DFT results

## triclinic Fe6Mn3Ni4Pt2 (P-1)
r2SCAN results
remark: doubtful
heat of formation: -0.03 eV/atom

## cubic BaF6Zr (Fm-3m), under biaxial strain of -2.25% in the (110) plane
r2SCAN results
theoretical energy gap: 7.74 eV

## trigonal Pb5Se6Sn (P-3m1), +3% strain along the [0001] axis, no transverse cell relaxation
r2SCAN results
energy relative to the unstrained structure: 6.013 meV per atom
uniaxial stress (tension positive): 2.225 GPa

## tetragonal CoPt5 (P4/mmm)
MACE-MPA-0 (machine-learned potential) results
mean atomic volume: 15.0 A^3/atom